Simulation summary

r2SCAN meta-GGA gives Pt2CoCaSi2 in Cmmm a g(E_F) of 0.35 per eV per atom.

r2SCAN meta-GGA predicts that Fe2Ti4Si5 in Ibam has a g(E_F) of 0.46 per eV per atom.

r2SCAN meta-GGA gives IrWNb14 in Cmmm a g(E_F) of 0.96 per eV per atom.

r2SCAN meta-GGA gives PtRh5Mn6 in Immm a g(E_F) of 0.52 per eV per atom.

r2SCAN meta-GGA predicts that La3NiGa5 in P-62m has a g(E_F) of 0.52 per eV per atom.

r2SCAN meta-GGA predicts that NiMgCa in Pnma has a g(E_F) of 0.45 per eV per atom.

r2SCAN meta-GGA gives ZnCoSb in F-43m a g(E_F) of 0.68 per eV per atom.

r2SCAN meta-GGA predicts that GaMoVC in P6_3mc has a g(E_F) of 0.43 per eV per atom.

r2SCAN meta-GGA gives AlNi4Ca2Si3 in P-4m2 a g(E_F) of 0.59 per eV per atom.

r2SCAN meta-GGA gives Zr2HfMgC in P4/mmm a g(E_F) of 0.45 per eV per atom.

r2SCAN meta-GGA predicts that La2YMgFe in P4/mmm has a g(E_F) of 1.10 per eV per atom.

r2SCAN meta-GGA gives Ga4IrRu3 in Pmmm a g(E_F) of 0.69 per eV per atom.

r2SCAN meta-GGA predicts that Al7Hf6 in R-3m has a g(E_F) of 0.39 per eV per atom.

r2SCAN meta-GGA predicts that AuNiTa6 in Pm-3 has a g(E_F) of 1.42 per eV per atom.

r²SCAN+rVV10 gives FeRhSe2 in P-4m2 a g(E_F) of 0.36 per eV per atom.

r2SCAN meta-GGA gives Al4Zn2Ba3 in C2/m a g(E_F) of 0.46 per eV per atom.